First-principles data

| Formula | Symmetry | Case | Functional | Density of states within about 0.2 eV of the Fermi level [states/eV per atom] | Largest spin moment on one atom [μB] |
|---|---|---|---|---|---|
| RuCoSi2 | P21 | (100) surface, 9.1 Å film | GGA-PBE | 0.487 | 0.000 |